Simulation summary

InGaAlAs3 in P3m1, #156, (11-20) surface, 4.1 Å film / HSE06@PBE / E_vac − E_VBM 5.71 eV
CuPt-ordered InAlP2 in R3m, #160, Sn incorporated on the P sublattice (next to 3 Al and 1 In), 1 in 14 / optB86b-vdW (remark: doubtful: it includes the strain energy of another functional's geometry) / energy of substitution 2.22 eV
InGa5As6 in P31m, #157, (10-10) surface, 6.1 Å film / SevenNet-l3i5 (machine-learned potential) / surface energy per unit area 0.50 J m⁻²
MgHgZn4O6 in Cm, #8 / SevenNet-l3i5 (machine-learned potential) / enthalpy of formation -1.39 eV atom⁻¹
FePtNi in P3m1, #156, (11-20) surface, 6.6 Å film / DFT-PBEsol / magnetic moment per atom 1.31 μB/atom
Ga2NP in P3m1, #156, neutral Ga vacancy defect (next to 4 N), 32-atom cell / DFT-PBEsol (remark: doubtful: the moment doesn't fit the electron count, so bands are partly filled on this k-mesh) / total magnetization of the cell 1.493 μ_B / largest local spin magnetic moment μ_spin 0.231 μ_B
ZrVAl6 in P4/mmm, #123, neutral Al-on-vanadium antisite, 32-atom cell / DFT-PBE / density of states within about 0.4 eV of the Fermi energy 0.490 states/eV per atom / spin polarisation of the electronic states near the Fermi level 16.57 % / total magnetization of the cell 3.975 μ_B / largest local spin magnetic moment μ_spin 1.472 μ_B
Pt3Au2Ag in Amm2, (010) surface, 4.2 Å film / DFT-PBEsol / surface energy per unit area 1.84 J m⁻²
Ca2AuN in P2_1/m, #11, neutral interstitial O, 32-atom cell, from the pure elements / DFT-r2SCAN (remark: doubtful: it includes the strain energy of another functional's geometry) / formation enthalpy -2.84 eV
Al6P2NAs3 in P31m, #157 / GFN1-xTB (tight binding) / bulk modulus B0 71 GPa
TaNbN2 in Imm2, #44 / DFT-PBEsol / lattice parameter a 2.929 angstrom / lattice parameter b 5.729 angstrom / c-axis lattice parameter 5.073 angstrom / density ρ 11.78 g/cm^3 / average distance from each atom to its closest neighbor 2.213 angstrom / shortest interatomic contact 2.213 angstrom
Sn3GeO8 in C2/m, #12, In incorporated on the Sn sublattice (site 1 of 2), 1 in 12 / DFT-PBEsol / calculated largest energy gap near the Fermi level 0.999 eV / calculated ε(lowest unoccupied) − ε(highest occupied) 0.000 eV
tungsten dioxide in R3m, #160, ultrathin sheet, 1 layer / PBE+D3(BJ) / E_vac − E_VBM 6.42 eV
A-type scandium oxide, (0001) surface, 11.1 Å film / DFT-PBEsol / electron affinity (EA) 3.17 eV
SnSiGe2 in P-4m2, #115, Sb incorporated on the Sn sublattice, 25% Sb / DFT (LDA) / calculated ε(lowest unoccupied) − ε(highest occupied) 0.000 eV
FeCoNi in P3m1, #156, (11-20) surface, 4.9 Å film / DFT-r2SCAN / magnetic moment per atom 1.86 μB/atom